Computed values

Boltzmann equation in PET-MAD, on a structure that the potential relaxed and DFT didn't predicts that silver diphosphide (P2₁/c) (temperature: 300) has an average κ_L at 300 K (MLIP, BTE) of 0.67 W/(m K), a BTE-calculated κ_latt in the direction of easiest heat flow at 300 K (ML interatomic potential) of 0.91 W/(m K), a lowest directional lattice thermal conductivity at 300 K from the Boltzmann transport equation with a machine-learning interatomic potential of 0.45 W/(m K), an anisotropy factor κ_lat(max)/κ_lat(min) at T = 300 K from the BTE with MLIP force constants of 2.02, a MLIP-BTE average κ_lat at 300 K with no isotope scattering of 0.67 W/(m K) and an average phonon linewidth-to-frequency ratio at 300 K from the Boltzmann transport equation with a machine-learned interatomic potential of 5.60 %.